Calculated properties

At the PBEsol+SOC level, K2H2SSe (#2) shows a hole mass (harmonic mean over directions) of 0.919 m_e. According to r2SCAN meta-GGA, Sr4Sn2PO7 (#8) (close dopant pair) has a shortest distance between the two P atoms of 2.199 Å.